Computed values

We ran r2SCAN+rVV10 on a substrate-free ZrO<sub>2</sub> film 8 cation layers thick, cut parallel to the (112) plane of the tetragonal P42/nmc crystal (hkl in the 3.6 × 3.6 × 5.2 Å cell setting, 2×1 surface supercell, pristine surfaces) (remark: not checked against measurements; it may have no barrier to the lower form; only metastable) and found that its surface excess stress parallel to the cell edge of length 10.17 Å (positive values indicate tension) is -2.32 N/m, its in-plane surface stress normal to the 10.17 Å lattice vector (positive = tensile) is 5.27 N/m and its absolute off-diagonal component of the surface stress tensor, with one axis along the 10.17 Å cell edge is 0.72 N/m.